DFT results

Al2GaO6Sc (R3) was studied in RPBE (remark: doubtful: it includes the strain energy of another functional's geometry), where its heat of formation equals -2.6 eV/atom.